r²SCAN, from the optical spectrum gives SrNiSn2 (space group Cmcm) a free-carrier plasma energy of 4.38 eV.
r²SCAN, from the optical spectrum predicts that LaMg4Zn2 (space group Cmmm) has a free-carrier plasma energy of 4.97 eV.